DFT results

Formula  Space group  System  Functional  Remark  Result
α-cristobalite SiO2(101) with 4.9 single silanols per nm²  -  band of the bend of CH bonded to two C and Ru (the 8th highest in wavenumber of 8 such; 2 modes per cell) at the reacting site after the step Ru(chd)(CO)3 → Ru(chd)(CO)2* + CO (chd = 1,3-cyclohexadiene), 1.6 nm² cell  r2SCAN+rVV10  such values missed their lab check in r2SCAN+rVV10; the product may have lower forms  intensity-weighted average harmonic wavenumber 849 cm-1; harmonic frequency with H replaced by D 666 cm-1
cristobalite-like GeSe2  #122  tungsten in an interstitial position (W(i))  r2SCAN+rVV10  -  Q_Bader(W), q = +3 1.32 e; Q_Bader(W), q = +2 1.21 e; Q_Bader(W), q = +1 1.14 e; Q_Bader(W), q = 0 1.08 e; Q_Bader(W), q = -1 0.96 e; Q_Bader(W), q = -2 1.12 e
cubic diamond (C)  -  germanium–oxygen complex (Ge(C)–O(C)), charge -1, spin 1/2, about C1 symmetry, nucleus: C with 3 C at 1.48 to 1.49 Å, with the most spin  r2SCAN on HSE06 geometries  in a test radical the isotropic part was over 25% off the all-electron value  isotropic ¹³C hyperfine coupling constant 206 MHz; b(¹³C) (where A∥ = a + 2b) 75.9 MHz
SiCl4* → SiCl3* + Cl* step on Ni-terminated δ-Ni2Si(100), indexed with b < a < c, at an Si precoverage of 13.4 nm⁻²  -  slab area 1.05 × 10⁻¹⁴ cm² per cell  harmonic transition-state theory on optB88-vdW//rev-vdW-DF2  the same calculation in rev-vdW-DF2 missed its lab check on clean surfaces' barriers; the surface itself rearranges; the saddle is mainly another motion than the bond's breaking  base-10 logarithm of the per-site reverse rate constant in s⁻¹ at 300 °C and unit coverages -5.1
As on Ga's site with added H near the interface of Al2O3 on As-terminated In0.5Ga0.5As(001)  -  top interface Al2O3/In0.5Ga0.5As(001) with As termination, no. 1, 5.5 Å on the In0.5Ga0.5As side  DFT-HSE06  one site in one model; the passivant doesn't stay bonded at the defect  M_tot (spin) for charge state +1 0.00 μ_B
ZrS2-supported SnSSe layer (S-Sn-Se bottom to top) in AbC BcA registry  -  sites labeled bottom to top, uppercase for anions and lowercase for cations, strained to the same lattice parameter  DFT (LDA)  not checked against measurements  E − E(AbC AbC) 28.38 meV per unit cell; distance from the top atomic plane of the lower layer to the bottom atomic plane of the upper layer 2.893 Å; electrostatic potential difference (vacuum above minus vacuum below) 201.9 mV; in-plane rigid-layer mode frequency 13.1 cm-1; LB mode frequency (rigid-layer approximation) 35.0 cm-1
diamond-cubic Ge  Fd-3m  B on Ge's site next to S on Ge's site, at the measured lattice, charge +1, atom: Ge with 1 S at 2.43 Å and 3 Ge at 2.45 to 2.47 Å, 2.4 Å from the defect  r2SCAN ΔSCF  such values missed their lab check; one k-point can split like atoms by about 0.3 eV; less sure, as charge may have moved towards the hole  Ge 2p core-level shift relative to the perfect crystal 0.80 eV; final-state term of the Ge 2p CLS (referenced to the defect-free bulk) 0.05 eV
wurtzite AlN  P63mc  C on Al's site, net spin 1 μB at charge 0 and 0 μB at charge -1  HSE06 + one-dimensional multiphonon theory  such values missed their lab check badly, and real capture can be far faster  direct non-radiative multiphonon capture cross-section for electrons at 300 K, defect initially in charge state 0 5.7e-15 cm²; direct non-radiative multiphonon capture cross-section for electrons at 150 K, defect initially in charge state 0 8.7e-15 cm²; direct non-radiative multiphonon capture cross-section for electrons at 450 K, defect initially in charge state 0 4.3e-15 cm²; direct multiphonon electron capture coefficient at 300 K for the defect in charge state 0 1.2e-07 cm³/s; thermal activation energy of σ_n near 300 K, electron capture at q = 0 -0.02 eV
Cu  #225  substitutional Zn-Cl pair (both on Cu sites), separated by 2.87 Å, their lattice sites by 2.53 Å, 4 host atoms adjacent to both, 108-site supercell  DFT-r2SCAN  -  relaxation volume change ΔV_rel on pairing 0.5 Å3; maximum host-atom displacement 0.13 Å; Zn Bader charge 0.28 e; nearest Zn–Cu separation 2.49 Å; displacement of Zn from the ideal lattice site 0.09 Å; Cl Bader charge -0.62 e
N_O defect in a-Ga-Zn-O (Ga/Zn = 2/1)  -  on a threefold-coordinated O site with Ga (1.83, 1.84 Å) and Zn (2.02 Å) neighbors in the pristine host  DD-PBE0  a learned potential made the glass; not checked against measurements, and a related check on crystals missed; a single hole may be bound too weakly; one site in one model  (+/0) CTL below the CBM 2.54 eV; (0/−) CTL below the CBM 1.25 eV; (+/0) CTL above the VBM 1.96 eV; (0/−) CTL above the VBM 3.26 eV
N-incorporated SiO2 on 4H-SiC(11-20)  -  C atom (bonded to 1 C at 1.65 Å and 3 Si at 1.92 to 1.94 Å; bonded to the added C; 7.0 Å into the 4H-SiC from the other interface) at C on Si's site (charge 0; 6.8 Å into the 4H-SiC from the interface) in a stack  r2SCAN ΔSCF on HSE06 geometries  atoms' shifts narrowly missed their lab check; one small model of the interface  C 1s binding energy shift with respect to the same atom without the defect 0.66 eV
amorphous In-Ga oxide (In:Ga = 1:2)  -  In atom (with a share of the trapped electrons; neighbours O at 2.06, 2.28, 2.43 and 2.48 Å; nearest metal Ga at 2.70 Å; 1.53 Å from the defect) at an O vacancy (charge 0; the missing O was bonded to 1 In and 2 Ga; nearest metals Ga at 1.5 Å, In at 1.5 Å, Ga at 2.5 Å, Ga at 3.3 Å and In at 3.4 Å)  DFT-r2SCAN  not checked against measurements; a learned potential made the glass; with the core hole its sign may differ  initial-state indium 1s core-electron binding energy minus its mean value in the film without defects 0.38 eV; initial-state In 1s core-level binding energy shift relative to the same atom in the defect-free structure 0.19 eV
the reaction Co(Me-amd)2* → Co(CH3NC(CH3)NCH2)(Me-amd)* + H* on Co/Si-terminated CoSi(100) precovered with 5.1 CH3 per nm²  -  1.56 nm² cell, Me-amd: N,N'-dimethylacetamidinate  harmonic transition-state theory on optB88-vdW//rev-vdW-DF2  the same calculation in rev-vdW-DF2 missed its lab check on clean surfaces' barriers; may be too fast, as any rise to the separated fragments isn't counted  log10 of the forward rate constant in s⁻¹ at 200 °C 0.9; log10 of the forward rate constant in s⁻¹ at 300 °C 3.0; log10 of the forward rate constant in s⁻¹ at 400 °C 4.4; log10 of the reactive sticking probability at 300 °C, assuming no blocking by the layer 0.0
a-In–Ga–Zn–O with cation ratio In:Ga:Zn = 4:1:1  -  O atom (neighbours Zn at 2.08 Å (which has 5 O), In at 2.10 Å (6 O), In at 2.14 Å (6 O), In at 2.30 Å (6 O)), sample 5, generated by quenching, no defect introduced  r2SCAN ΔSCF  not checked against measurements; a learned potential made the glass  XPS chemical shift ΔE_b of the O 1s level relative to its mean in the defect-free film -0.34 eV
non-crystalline In-Zn oxide of metal composition In:Zn = 2:1  -  Zn atom (bonded to 4 O; 3.79 Å from the defect) at interstitial H (charge -1; as H on metal; nearest metals In at 1.8 Å, In at 2.1 Å, In at 2.4 Å, Zn at 3.0 Å and Zn at 3.1 Å)  HSE06 on r2SCAN geometries  such values missed their lab check; a learned potential made the glass; usually not the lowest form at this charge  ⁶⁷Zn C_Q 23.5 MHz
interstitial H near the interface of amorphous ZrO2 on amorphous Al2O3  -  0.3 Å into the amorphous Al2O3 from interface 2, bonded to 1 O at charge +1, bonded to 2 Zr at charge -1  DFT-r2SCAN  one site in one model; the H stays a proton, with its electrons on the stack's own atoms; the same calculation in HSE06 missed its lab check  effective correlation energy U for defect charge q = 0 -2.97 eV
monoclinic ZrO2  P21/c  Pt on Zr's site, charge -3, spin 1/2, about C1 symmetry, nucleus: O with 3 Zr at 2.03 to 2.25 Å, 5.02 Å from the atom with the most spin  DD-PBE0 on HSE06 geometries  this charge is never the stable one  isotropic hyperfine parameter a for ¹⁷O -2.24 MHz; anisotropic ¹⁷O hyperfine coupling constant b (A∥ = a + 2b) -0.94 MHz; ¹⁷O C_Q -0.77 MHz; Voronoi atomic spin population ρ 0.007 electrons
a Si dangling bond (backed by three O) near the interface of SiO2 on Si0.75Ge0.25(110) strained to Si  -  4.3 Å into the amorphous SiO2 from interface 2, total charge 0, reaction: Si-H + H2O → Si-OH + H2  RPBE  one path at one site in one model; may include a change elsewhere in the stack; not checked against measurements  forward reaction barrier 0.78 eV; reverse barrier 1.96 eV; energy change of the reaction (products minus reactants) -1.18 eV
amorphous Ga2O3 (a-Ga2O3)  -  Ga atom (neighbours O at 1.90, 2.01, 2.01, 2.05 and 2.18 Å; H at 1.73 Å; nearest metal Ga at 2.96 Å; 1.73 Å from the defect) at an O vacancy with one H 3.4 Å away (charge 0; as H on metal; the missing O was bonded to 3 Ga; the metals nearest to the vacant site are Ga at 2.2 Å, Ga at 2.4 Å, Ga at 2.6 Å, Ga at 3.1 Å and Ga at 3.3 Å)  HSE06 on r2SCAN geometries  a learned potential made the glass; this form is never the stable one in HSE06  N_s↑ − N_s↓ in the atom's PAW sphere 0.002 electrons; p contribution to the atom's net spin in its projector augmented-wave (PAW) sphere 0.002 electrons; d contribution to the atomic spin moment inside the PAW sphere 0.002 electrons
the reactant complex of the gas-phase abstraction Ni(tmeda)Cl2 + OH → Ni(CH3N(CH2)CH2CH2N(CH3)CH3)Cl2 + H2O  -  doublet; tmeda: tetramethylethylenediamine  ωB97X-D3(BJ)  spin-contaminated  molar entropy at 298 K and 1 bar referenced to the isolated reactants -176.5 J/(mol K); Ni–O bond length (additional bond between the reactants) 1.81 Å; Mayer bond order of the extra nickel–oxygen bond connecting the two reactant fragments 0.91; Hirshfeld charge of the first reactant fragment 0.22 e; net spin population on the first reactant fragment 1.04
the reaction MoO2Cl2* → MoOCl2* + O* on Mo(321) precovered with 5.4 Si per nm²  -  1.11 nm² cell  RPBE//rev-vdW-DF2  it may split as it lands  energy barrier for the surface reaction from the adsorbed initial state 0.45 eV
non-crystalline In-Zn oxide of metal composition In:Zn = 1:2  -  Zn atom (with a share of the trapped electrons; neighbours O at 1.98, 2.00 and 2.01 Å; nearest metal In at 2.58 Å; 1.82 Å from the defect) at an O vacancy (charge 0; the missing O was bonded to 2 In and 2 Zn; nearest metals In at 1.8 Å, Zn at 1.8 Å, Zn at 2.5 Å, In at 2.7 Å and Zn at 3.1 Å)  DFT-r2SCAN  not checked against measurements; a learned potential made the glass; with the core hole its sign may differ  initial-state zinc 1s core-electron binding energy minus its mean value in the film without defects 0.74 eV; initial-state Zn 1s core-level binding energy shift relative to the same atom in the defect-free structure 0.63 eV
the gas-phase dissociation Te(OiPr)2 → Te(OiPr) + OiPr  -  -  B2GP-PLYP-D3(BJ)//ωB97X-D3(BJ)  not checked against measurements  BDE(0 K) 2.49 eV
non-crystalline Ga-Zn oxide of metal composition Ga:Zn = 1:5  -  O atom (bonded to 4 Zn; 3.38 Å from the defect) at an O vacancy holding one H (charge +1; as H on metal; the missing O was bonded to 5 Zn; nearest metals Zn at 2.1 Å, Zn at 2.1 Å, Zn at 2.4 Å, Zn at 2.4 Å and Zn at 2.8 Å)  LAK on r2SCAN geometries  such values missed their lab check; a learned potential made the glass  ¹⁷O quadrupolar coupling constant C_Q 1.88 MHz
H-terminated Si(100)-(2×1) (one H per dimer atom)  -  band of the bend of CH bonded to two C (mixed with the C-C stretch of CH bonded to two C; the 3rd highest in wavenumber of 7 such; 2 modes per cell) at the reacting site after the step Si-H* + CoCp2 → Si-C5H5* + CoH(C5H5), computational cell 1.2 nm² in area  rev-vdW-DF2  the product may have lower forms  intensity-weighted average harmonic wavenumber 1072 cm-1
reaction Ir(hfac)(CO)2* + O* → Ir(CF3C(O)CC(CF3)O)(CO)2* + OH* on Ir(111) precovered with 5.0 O per nm²  -  1.61 nm² cell, hfac: hexafluoroacetylacetonate  harmonic transition-state theory on RPBE//rev-vdW-DF2  may be too fast, as any rise to the separated fragments isn't counted  log10 of the forward rate coefficient in s⁻¹ per surface site at 200 °C, for unit coverages of the reactants -15.4; log10 of the forward rate coefficient in s⁻¹ per surface site at 300 °C, for unit coverages of the reactants -10.6; log10 of the forward rate coefficient in s⁻¹ per surface site at 400 °C, for unit coverages of the reactants -7.2
F/a-HfO2 at 6.7 F atoms nm⁻²  -  C atom (bonded to 3 F and C; one of 2 alike) of intact adsorbed hexafluoroacetylacetone (enol), at a coverage of 0.84/nm²  r2SCAN ΔSCF on r2SCAN+rVV10 geometries  not checked against measurements; one small patch, and a learned potential made the glass; the surface is metastable, as it has a lower form; a bond of the surface opens  core-level shift of C 1s with respect to the C bonded to 3 F and C in gaseous hexafluoroacetylacetone, averaged over 2 such atoms -1.37 eV; initial-state part of the C 1s shift (relative to C bonded to 3 F and C in gaseous Hhfac, a mean over 2 such atoms) -0.08 eV; final-state (screening) part of the C 1s shift (relative to C bonded to 3 F and C in gaseous Hhfac, a mean over 2 such atoms) -1.29 eV
cluster of 4 niobium atoms on a bare (10-10)-oriented wurtzite ZnO substrate  -  unreacted with the surface  r2SCAN+rVV10  this method missed its lab check; rests on an intact structure that is metastable against reacting with the surface; the flat form isn't level  heaped or upright minus flat-lying energy difference 0.76 eV
hydroxylated α-Al2O3(0001), with 15.3 bridging OH per nm²  -  W atom (in C5O5W; bonded to 5 C, and to O of the surface) of the adsorbed product of the step W(CO)6 → W(CO)5* + CO, coverage 0.73 per nm²  HSE06 ΔSCF on r2SCAN+rVV10 geometries  its lab check passed, but had no case like this; its calibration, in a metal, may not carry over; the product may have lower forms; less sure for a transition metal in a compound  BE(W 4f7/2) relative to E_vac of the surface prior to adsorption (single-line experimental calibration) 35.88 eV
zinc-blende GaAs  -  nitrogen–sulfur complex (N(As)–S(As)), charge 0, spin 1/2, about Cs symmetry, nucleus: S with 4 Ga at 2.42 to 2.72 Å, part of the defect, 2.72 Å from the atom with the most spin  DD-PBE0 on HSE06 geometries  this charge is never the stable one; probably depends on the cell's size  quadrupole coupling constant (QCC) eQV_zz/h for sulfur-33 7.38 MHz; Voronoi atomic spin population ρ 0.047 electrons
pseudomorphic Si0.5Ge0.5/Si(001)  -  Si atom (bonded to 3 Si at 2.35 to 2.49 Å; 2.1 Å from the defect's centre; 0.6 Å into the Si from the interface) at a Si vacancy (charge 0; 2.0 Å into the Si from the interface) in a stack  PBEsol ΔSCF on HSE06 geometries  atoms' shifts narrowly missed their lab check; one small model of the interface; the frozen core made Si's shifts 12% too large in test molecules  Si 2p binding energy shift with respect to the same atom without the defect -0.22 eV; ΔE_B^initial(Si 2p) vs. the same atom without the defect 0.31 eV; Si 2p chemical shift due to final-state effects, relative to the same atom in the defect-free system -0.53 eV
the reaction HCOOH* → HCO* + OH* on Rh(111) precovered with 1.3 hfac per nm²  -  1.57 nm² cell, hfac: hexafluoroacetylacetonate  RPBE//rev-vdW-DF2  the barrier may be too high, as the path starts above the reactants' lowest state; any barrier to entering the layer is left out  transition-state energy referenced to the vapor-phase reactant 0.78 eV